First-principles data

formula & space group & case & theory & remark & result \\
\hline
interface of In$_{0.25}$Al$_{0.5625}$Ga$_{0.1875}$As$_{0.3125}$Sb$_{0.6875}$ with InAs on a (110) GaSb substrate & - & - & HSE06+SOC & - & conduction band offset of InAs with respect to In$_{0.25}$Al$_{0.5625}$Ga$_{0.1875}$As$_{0.3125}$Sb$_{0.6875}$ -1.110 eV; calculated energy gap of In$_{0.25}$Al$_{0.5625}$Ga$_{0.1875}$As$_{0.3125}$Sb$_{0.6875}$ 1.112 eV \\
ZrIr$_{2}$Zn & P4/mmm & - & r2SCAN & - & principal component of the electric field gradient at the iridium site -21.1 ×10²¹ V/m²; asymmetry parameter of the electric field gradient at Ir 0.00 \\
rhombohedral antimony(III) selenide & R-3m & holes & r²SCAN+SOC & The undoped crystal's own electrons and holes change the coefficient by 10 μV/K or more up to 10¹⁸ per cm³ at 300 K, up to 10¹⁹ at 600 K and up to 10²⁰ at 900 K, and the second set's often at heavier doping and lower temperature too. Those values hang on the gap, and on giving electrons and holes the same relaxation time. r2SCAN usually makes a gap too narrow. HSE06 gives these bands a gap of 0.19 eV & maximum power factor per unit relaxation time (PF/τ) at 900 K 85 ×10¹⁰ W/(m K² s) \\
RbSeO$_{2}$Cl & P2$_{1}$/m & - & r²SCAN shifted to the HSE06 gap & - & Abbe number 7.6 \\
MgCoFeO4 & P4122 & - & r²SCAN+U shifted to the HSE06 gap & - & ordinary index n$_{o}$ at 589 nm (E ⊥ c) 2.27; refractive index n in the crystallographic c direction at λ = 589 nm 2.24 \\
Na$_{2}$HPO$_{4}$·H$_{2}$O & P-1 & at 300 K & r2SCAN & - & κ$_{L}$ along c 1.8 W/(m K) \\
MgNiRh$_{2}$B & P4/mmm & - & r²SCAN+SOC & - & μ$_{orb}$ of Rh (spins ∥ c) 0.011 μB; orbital contribution to the Ni magnetic moment with spins oriented along the a axis 0.009 μB; orbital contribution to the Rh magnetic moment with spins oriented along the a axis 0.024 μB \\
AgAuSn2 & P21/m & - & r2SCAN & - & asymmetry parameter of the electric field gradient at Ag 0.24; principal component of the electric field gradient at the gold site 5.52 ×10²¹ V/m²; asymmetry parameter of the electric field gradient at Au 0.53; absolute value of the nuclear quadrupole coupling constant of gold 73.1 MHz; frequency of the uppermost Au NQR line 38.2 MHz \\
Sr2Co2P2N & C2/m & - & r²SCAN+SOC & - & μ$_{orb}$ of Co (spins ∥ b) 0.041 μB; μ$_{orb}$ of P (spins ∥ b) 0.003 μB; μ$_{orb}$ of Co (spins ∥ [1 0 −2]) 0.044 μB; μ$_{orb}$ of P (spins ∥ [1 0 −2]) 0.002 μB \\
NbVRh$_{2}$ & P4/mmm & - & r²SCAN+SOC & - & magnetic anisotropy constant K 0.015 MJ/m³; MAE 0.0055 meV per magnetic atom \\
manganese sulphate & Pmn2$_{1}$ & - & r²SCAN+SOC & - & magnetic anisotropy constant K 0.034 MJ/m³; MAE 0.015 meV per magnetic atom \\
silver tetrafluoroaurate & Fddd & 197Au Mössbauer effect & r2SCAN & - & nuclear quadrupole splitting of Au -3.02 mm/s; principal component of the electric field gradient at the gold site -28.1 ×10²¹ V/m²; asymmetry parameter of the electric field gradient at Au 0.27 \\